Simulation summary

[DFT-PBEsol] CaSO4 [Pmn21]: cell parameter a = 6.867 Å, b lattice parameter = 4.741 Å, unit-cell parameter c = 4.704 Å
[DFT-PBE] InGa2P2As [P3m1], Ge substituting for P (next to 3 Ga and 1 In), 1 in 8: calculated widest DOS gap near the Fermi level E_F = 0.653 eV, calculated HOMO-LUMO gap = 0.000 eV